Computed values

According to DFT-HSE06, Ag₄Zn₄AlGa₃Te₁₂ (#1) has a calculated VBM–CBM gap of 1.0 eV.

According to DFT-HSE06, the (10-10) surface of BaCu2Si (P63/mmc) (10.7 Å film) has a calculated VBM–CBM gap of 0.0 eV.

According to DFT-HSE06, the (11-20) surface of Ba2SrZn2Ga2 (R-3m) (11.2 Å film) has a calculated VBM–CBM gap of 0.0 eV.

At the HISS level, the TiSe(112̄0) surface (#187) (8.4 Å thin film) shows a calculated VBM–CBM gap of 0.0 eV.